{"formula": "a free-standing (110) film of 6 cation layers cut from rutile (P42/mnm) SnO2", "case": "2×1 cell, bare, doped with 2 N for O and 1 O vacancy per 43 Å² cell, dopants in the outermost cation layer", "xc": "r²SCAN+rVV10", "remark": "not checked against measurements; the k-mesh can miss a band edge", "ionisation energy (face near the dopants) [eV]": 6.54, "ionisation energy (far face) [eV]": 7.03, "electron affinity (face near the dopants) [eV]": 5.97, "electron affinity (far face) [eV]": 6.46, "calculated band gap (counting any surface states) [eV]": 0.6}